crystal; symmetry; system; functional; remark; result
triclinic ScSeTe; P-1; -; GGA-PBEsol; doubtful: the gap is so narrow that the bands may be inverted; hole effective mass m_h* harmonically averaged over directions 0.194 mₑ
trigonal NiKO6I; P312; +2.4% [0001] uniaxial strain; LDA; doubtful; hole effective mass m_h* harmonically averaged over directions 4.185 mₑ
trigonal Mg6SeS2Te3; P31m; -; GGA-PBEsol; doubtful; hole effective mass m_h* harmonically averaged over directions 0.464 mₑ
orthorhombic ThSF2; Pmmn; -; r²SCAN; -; "hole effective mass m_h* harmonically averaged over directions 0.610 mₑ; arithmetic mean of the Voigt and Reuss shear moduli 51.06 GPa; aggregate Young's modulus Y (VRH) 134.9 GPa; VRH Poisson's ratio 0.321; v_L (polycrystal) 5.006 km s⁻¹"
CsRbAg6Te4; C2/m; +0.8% uniaxial strain along [001]; r²SCAN; doubtful: the result may have an error that comes from the set-up or the analysis; hole effective mass m_h* harmonically averaged over directions 0.559 mₑ
monoclinic C3H3IN2O3; P2_1/m; -; HSE06+D3(BJ); doubtful; hole effective mass m_h* harmonically averaged over directions 2.005 mₑ
C18H15BrF3NO; P1; -; HSE06+D3(BJ); doubtful; hole effective mass m_h* harmonically averaged over directions 3.975 mₑ
ZnHgS2; P3m1; at 2 GPa; GGA-PBEsol; -; hole effective mass m_h* harmonically averaged over directions 0.191 mₑ